Simulation summary

## ZnCdMg2Se4 [P3m1, no. 156]
GGA-PBEsol results
ΔHf: -0.9 eV per atom

## PbGe7 [P3m1, no. 156]
GFN1-xTB (tight binding) results
N(E) within ~0.2 eV of EF: 0.113 states/eV per atom
isotropic shear modulus μ (Hill approximation): 23.23 GPa
VRH Young's modulus: 61.91 GPa
elastic tensor component C11: 90.60 GPa
elastic tensor component C12: 46.86 GPa
elastic tensor component C13: 42.59 GPa

## SnHfGe2O8 [Cm, no. 8]
MACE-MPA-0 (machine-learned potential) results
bulk modulus B0: 153 GPa

## Ti2CrPt [Fm-3m]
PET-OMat-S (machine-learned potential) results
isotropic shear modulus μ (Hill approximation): 74.61 GPa
VRH Young's modulus: 196.9 GPa
elastic tensor component C11: 293.3 GPa
elastic tensor component C12: 126.6 GPa
elastic tensor component C44: 69.31 GPa
Poisson's ratio (Hill): 0.320